At the GGA-PBEsol level, a neutral P interstitial in GaAl2N2P (P3m1, #156) (24-atom supercell, referenced to the pure elements) shows a formation energy of 3.09 eV.

At the r²SCAN level, a neutral Se vacancy (next to 4 Mg) in Mg2Zn3SSe4 (R3m) (40-atom cell, from the pure elements) shows a formation energy of 4.29 eV.

At the optB88-vdW level, a neutral Zn-on-Cd antisite (site 1 of 3) in Cd3HgZnS5 (P1) (30-atom cell, from the pure elements) (remark: doubtful: it includes the strain energy of another functional's geometry) shows a formation energy of -0.35 eV.

At the PET-OMAD-S (machine-learned potential) level, a neutral vacant Ti site in TiMo3 (Cmmm, #65) (Mo-rich limit, 36-atom supercell) shows a formation energy of 2.73 eV.

At the GGA-PBEsol level, a neutral interstitial Ar atom in Sc2FeAl4Si2 (I4/mmm, #139) (36-atom supercell, referenced to the pure elements) (remark: doubtful: it relaxed to a cell whose proportions differ from the given one's by over 8%) shows a formation energy of 6.15 eV.

According to PET-MAD-S 1.6 (machine-learned potential), neutral W on the Mo site (next to 6 Mo and 2 W) in WMo8 (I4/mmm, #139) (W-rich limit, 27-atom supercell) has a formation energy of 0.01 eV.

According to PET-MAD-S 1.6 (machine-learned potential), neutral Ag on the Pd site in La3Pd2Ag (R-3c, #167) (24-atom supercell, referenced to the pure elements) has a formation energy of 1.32 eV.

At the optB88-vdW level, a neutral Co-on-Mn antisite (site 2 of 2) in Mn6IrCo (P-6m2) (24-atom cell, from the pure elements) (remark: doubtful: it includes the strain energy of another functional's geometry) shows a formation energy of 0.00 eV.

At the PET-OMat-S (machine-learned potential) level, a neutral vacant Se site (next to 1 In and 3 Ti) in CuTi4InSe8 (I-4m2, #119) (28-atom supercell, referenced to the pure elements) shows a formation energy of 2.08 eV.

At the GGA-PBEsol level, a neutral vacant Sc site in ScZnCrO4 (Imma, #74) (28-atom supercell, referenced to the pure elements) shows a formation energy of 8.30 eV.

At the HSE level, neutral La on the Ga site (9-fold site) in LaPt6Ga4 (P-6m2, #187) (33-atom supercell, referenced to the pure elements) (remark: doubtful: it includes the strain energy of another functional's geometry) shows a formation energy of 1.60 eV.

According to r²SCAN, a neutral Sr interstitial in SrPtAl2Si (I4mm, #107) (25-atom supercell, referenced to the pure elements) has a formation energy of 5.27 eV.